DFT results

Within DD-PBE0 on HSE06 geometries, the complex formed by N in an interstitial position and N in an interstitial position in 4H-silicon carbide (4H polytype, charge +1, spin 1/2, about C1 symmetry, nucleus: Si with 4 C at 1.85 to 1.90 Å, 2.77 Å from the atom with the most spin) (remark: this charge is never the stable one; the isotropic part lacks core polarization) is found to have an isotropic ²⁹Si hyperfine coupling a of -96.1 MHz and an axial ²⁹Si hyperfine coupling b (A∥ = a + 2b) of -14.0 MHz.

The complex formed by the vacancy and a substitutional B impurity in Si (silicon) (charge 0, spin 1/2, about Cs symmetry, nucleus: Si with 4 Si at 2.34 to 2.38 Å, 5.94 Å from the atom with the most spin, mean of 2 alike) was studied in DD-PBE0 on HSE06 geometries (remark: the isotropic part lacks core polarization), where its isotropic ²⁹Si hyperfine coupling a equals -18.0 MHz and its axial ²⁹Si hyperfine coupling b (A∥ = a + 2b) equals -3.45 MHz.

A vacancy of N next to a vacancy of Si in beta-Si3N4 in P63/m (charge +1, spin 1, on the N site with 3 Si at a mean 1.73 Å, about C1 symmetry, nucleus: Si with 4 N at 1.71 to 1.74 Å, 3.25 Å from the atom with the most spin, mean of 2 alike) was studied in r²SCAN on HSE06 geometries (remark: the isotropic part lacks core polarization), where its isotropic ²⁹Si hyperfine coupling a equals 14.9 MHz and its axial ²⁹Si hyperfine coupling b (A∥ = a + 2b) equals -0.57 MHz.

Within DD-PBE0 on HSE06 geometries, Fe on Si's site in alpha-quartz SiO2 in P3221 (charge 0, spin 2, about C2 symmetry, nucleus: Si with 4 O at 1.61 to 1.62 Å, 3.13 Å from the atom with the most spin, mean of 2 alike) (remark: the isotropic part lacks core polarization) is found to have an isotropic ²⁹Si hyperfine coupling a of -5.63 MHz and an axial ²⁹Si hyperfine coupling b (A∥ = a + 2b) of -0.84 MHz.